{"compound": "MnFeCo6Ga4", "space_group": "Cmmm, no. 65", "system": "2:2 superlattice", "method": "DFT (PBEsol)", "net spin moment [μ_B/atom]": 0.79}
{"compound": "HfTiCu3", "space_group": "P4mm, no. 99", "system": "1:1 superlattice", "method": "vdW-DF2", "average DOS within approximately ±0.4 eV of the Fermi level [states/eV per atom]": 0.526, "near-EF spin polarization [%]": 1.25, "maximum atom-resolved spin moment [μ_B]": 0.278}
{"compound": "Nb2Co2SiGe", "space_group": "Pmc21", "system": "4 + 4 superlattice", "method": "MACE-MPA-0 (machine-learned potential)", "atomic volume [Å³ per atom]": 13.9}
{"compound": "CsRbMg2Sb2", "space_group": "P4mm, no. 99", "method": "DFT (PBEsol)", "me* [m₀]": 0.28}
{"compound": "ZrNbFe", "space_group": "P4/mmm", "system": "1 + 1 superlattice", "method": "DFT-LDA", "enthalpy of formation [eV atom⁻¹]": -0.10}
{"compound": "SrCaVO3", "space_group": "P2/m, no. 10", "system": "1:1 superlattice", "method": "mTASK", "remark": "not the ground state", "net spin moment [μ_B/atom]": 0.50}
{"compound": "Sc2AsS", "space_group": "R-3m, no. 166", "method": "rMS-RPBEl", "average DOS within approximately ±0.4 eV of the Fermi level [states/eV per atom]": 0.369}
{"compound": "LuScMn2Ru2Ge4", "space_group": "C222, no. 21", "method": "HSE06 hybrid DFT", "calculated bandgap [eV]": 0.00}